Computed values

crystal	method	dipole moment [D]
gaseous Mo(OOSi(OSiH3)3)(OH)F4	ωB97X-D3(BJ)	3.83